First-principles data

SevenNet-0+D3(BJ) (machine-learned potential) predicts that BaRhAsO6 in P312 has an elastic constant C44 of 34.18 GPa, a Poisson's ratio (Hill average) of 0.342, a longitudinal speed of sound in a polycrystal of 5.112 km/s, a transverse speed of sound in a polycrystal of 2.504 km/s and an elastic Debye temperature of 342.6 K.

HSE06 gives NiPtAl2 in Fm-3m an elastic constant C44 of 99.81 GPa and a Poisson's ratio (Hill average) of 0.376.

PBEsol gives HfZn3 in Pm-3m an elastic constant C44 of 82.97 GPa, a Poisson's ratio (Hill average) of 0.312, a longitudinal speed of sound in a polycrystal of 4.301 km/s, a transverse speed of sound in a polycrystal of 2.248 km/s and an elastic Debye temperature of 299.5 K.

r²SCAN predicts that SrCo2CuO4 in P4/mmm (remark: doubtful) has an elastic constant C44 of 20.05 GPa, a highest zone-centre vibration of the computed cell of 573.1 cm⁻¹, a Poisson's ratio (Hill average) of 0.295, a longitudinal speed of sound in a polycrystal of 5.391 km/s, a transverse speed of sound in a polycrystal of 2.905 km/s and an elastic Debye temperature of 406.5 K.

SevenNet-l3i5+D3(BJ) (machine-learned potential) predicts that HgZnSeTe in R3m has an elastic constant C44 of 11.45 GPa, a Poisson's ratio (Hill average) of 0.370, a longitudinal speed of sound in a polycrystal of 3.152 km/s, a transverse speed of sound in a polycrystal of 1.432 km/s and an elastic Debye temperature of 156.8 K.

Stillinger-Weber (force field) predicts that ordered Hg0.5Zn0.5S in P3m1 has an elastic constant C44 of 22.73 GPa, a Poisson's ratio (Hill average) of 0.353, a longitudinal speed of sound in a polycrystal of 4.474 km/s, a transverse speed of sound in a polycrystal of 2.133 km/s and an elastic Debye temperature of 253.7 K.

PET-OMat-S (machine-learned potential) predicts that MoNi5 in P-62m has an elastic constant C44 of 63.50 GPa, a Poisson's ratio (Hill average) of 0.334, a longitudinal speed of sound in a polycrystal of 5.865 km/s, a transverse speed of sound in a polycrystal of 2.930 km/s and an elastic Debye temperature of 433.9 K.

PET-OMat-S (machine-learned potential) predicts that Ga4Al4NAs7 in R3m has an elastic constant C44 of 31.62 GPa, a Poisson's ratio (Hill average) of 0.321, a Vickers hardness (empirical estimate) of 4.042 GPa, a longitudinal speed of sound in a polycrystal of 4.840 km/s, a transverse speed of sound in a polycrystal of 2.483 km/s and an elastic Debye temperature of 295.0 K.